## a-InGaZnO (In:Ga:Zn = 2:1:3), O atom (bonded to 2 In and 2 Zn; 3.10 Å from the defect) at interstitial H (charge -1; as a hydroxyl; nearest metals Zn at 2.5 Å, Ga at 2.7 Å, Zn at 2.7 Å, In at 2.9 Å and In at 2.9 Å)
r2SCAN results
remark: not checked against measurements; a learned potential made the glass; it may ionize in a larger cell; metals trap two of the electrons, and in HSE06 such forms are almost never as stable as charge +1; includes a lasting rearrangement of the glass; without the cell's charged background, about 0.2 eV higher per unit of positive charge; with the core hole its sign may differ
O 1s binding energy shift in the initial-state approximation, relative to the O mean in the pristine film: -0.09 eV
initial-state O 1s core-level shift (CLS) from the same atom's binding energy in the pristine structure: -0.08 eV